Computed values

Zr2Mn3Ni (10-11) surface [R-3m, No. 166] by r2SCAN => r2SCAN-calculated adsorption energy E_ads for COOH -2.85 eV, r2SCAN-calculated adsorption energy E_ads for HCOO -3.77 eV, r²SCAN relative adsorption energy ΔΔE_ads(COOH − HCOO) 0.92 eV